Calculated properties

Nb4AlC3 MAX phase, neutral vacancy on the Nb sublattice, lattice site 4e, (x, y, z) = (0, 0, 0.16), at the Nb-rich chemical potential by DFT-r2SCAN -> defect formation energy 3.70 eV
cubic diamond (carbon), substitutional O adjacent to substitutional Al by DFT-HSE06 -> (+1/0) defect level above the top of the valence band 1.02 eV, (+1/0) defect level below the bottom of the conduction band 4.28 eV, (0/-1) defect level above the top of the valence band 2.97 eV, (0/-1) defect level below the bottom of the conduction band 2.33 eV, (-1/-2) defect level above the top of the valence band 4.65 eV, (-1/-2) defect level below the bottom of the conduction band 0.66 eV